First-principles data

* CuAl2-type Mn₂B: r2SCAN meta-GGA mass per unit volume 7.30 g/cm³, energy of cohesion 4.49 eV atom⁻¹, density of states at the Fermi level 0.303 per eV per atom [lab value: density = 7.2 g/cm³ (tetragonal, 298 K)]
* HgSc₂SiO₆ (space group P1̄): r2SCAN+rVV10 mass per unit volume 5.89 g/cm³, energy of cohesion 6.05 eV atom⁻¹
* TbHfTaN₄ (space group Pbca): r2SCAN meta-GGA mass per unit volume 11.09 g/cm³
* Ca₃LaAs₃ (space group R3c): r2SCAN+rVV10 mass per unit volume 4.39 g/cm³, energy above the convex hull of competing phases 5 meV atom⁻¹, energy of cohesion 4.38 eV atom⁻¹
* CrNb₁₂O₁₂ (space group Im3̄m): r2SCAN meta-GGA mass per unit volume 7.36 g/cm³, energy above the convex hull of competing phases 143 meV atom⁻¹, energy of cohesion 6.58 eV atom⁻¹, density of states at the Fermi level 0.39 per eV per atom
* MoCoPd₃P₅ (space group P2): r2SCAN+rVV10 mass per unit volume 6.83 g/cm³, energy above the convex hull of competing phases 153 meV atom⁻¹, energy of cohesion 4.62 eV atom⁻¹, density of states at the Fermi level 0.30 per eV per atom
* Fe₃O₄ (space group Pm): r2SCAN+U mass per unit volume 5.09 g/cm³, energy above the convex hull of competing phases 10 meV atom⁻¹ [lab value: Fe3O4 (spinel, Fd-3m): density = 5.24 g/cm³ (293 K)]
* CuW₂O₇ (space group C2/c): r2SCAN+rVV10 mass per unit volume 7.92 g/cm³, energy of cohesion 6.10 eV atom⁻¹
* LuCo₂Zn₄ (space group I4/mmm): r2SCAN meta-GGA mass per unit volume 9.22 g/cm³, energy above the convex hull of competing phases 30 meV atom⁻¹, energy of cohesion 3.01 eV atom⁻¹, density of states at the Fermi level 0.35 per eV per atom
* Gd₂SnO₄ (space group P2₁/c): r2SCAN+rVV10 mass per unit volume 7.48 g/cm³, energy above the convex hull of competing phases 131 meV atom⁻¹, energy of cohesion 6.37 eV atom⁻¹
* CoMn₂O₅ (space group Cc): r2SCAN+U mass per unit volume 5.49 g/cm³
* BaHfSnTe5 (space group P-1): r2SCAN meta-GGA mass per unit volume 5.89 g/cm³, energy above the convex hull of competing phases 41 meV atom⁻¹, energy of cohesion 3.82 eV atom⁻¹
* LaTiAs₂ (space group C2/m): r2SCAN+rVV10 mass per unit volume 6.09 g/cm³, energy above the convex hull of competing phases 100 meV atom⁻¹, energy of cohesion 5.18 eV atom⁻¹, density of states at the Fermi level 0.47 per eV per atom
* AlZrMoS₅ (space group C2/m): r2SCAN+rVV10 mass per unit volume 3.93 g/cm³, energy above the convex hull of competing phases 29 meV atom⁻¹, energy of cohesion 5.22 eV atom⁻¹
* CuMnTeO₄F₂ (space group Pna2₁): r2SCAN+U mass per unit volume 5.43 g/cm³
* Li₅Ba₄B₃₀ (space group P4/m): DFT (PBEsol) mass per unit volume 3.91 g/cm³, energy above the convex hull of competing phases 15 meV atom⁻¹, density of states at the Fermi level 0.07 per eV per atom
* Li₁₂FeCr₃Ti₄O₂₀ (space group Pm): r2SCAN+U mass per unit volume 3.78 g/cm³, energy above the convex hull of competing phases 18 meV atom⁻¹
* CrOsO₄ (space group P2₁2₁2): r2SCAN meta-GGA mass per unit volume 8.33 g/cm³, energy of cohesion 5.50 eV atom⁻¹
* Cu3Ti2Os2O12 (space group Pn-3): r2SCAN+U mass per unit volume 7.13 g/cm³, energy above the convex hull of competing phases -4 meV atom⁻¹
* CaCdVO₃Te (space group P1): r2SCAN meta-GGA mass per unit volume 4.45 g/cm³, energy above the convex hull of competing phases 117 meV atom⁻¹, energy of cohesion 4.87 eV atom⁻¹
* Sr₂Sb₂Te₃ (space group R3̄m): rev-vdW-DF2 mass per unit volume 4.82 g/cm³, energy above the convex hull of competing phases 154 meV atom⁻¹, density of states at the Fermi level 0.00 per eV per atom
* ScCr₃As₃ (space group R3m): r2SCAN+rVV10 mass per unit volume 5.69 g/cm³, energy above the convex hull of competing phases 147 meV atom⁻¹, energy of cohesion 4.07 eV atom⁻¹, density of states at the Fermi level 0.41 per eV per atom
* Mg₄Ti₃VN₈ (space group R3̄m): r2SCAN meta-GGA mass per unit volume 4.34 g/cm³, energy above the convex hull of competing phases 23 meV atom⁻¹, energy of cohesion 5.45 eV atom⁻¹, density of states at the Fermi level 0.11 per eV per atom
* NiCrO3 (space group R-3): r2SCAN meta-GGA mass per unit volume 5.58 g/cm³, energy above the convex hull of competing phases 21 meV atom⁻¹, energy of cohesion 5.08 eV atom⁻¹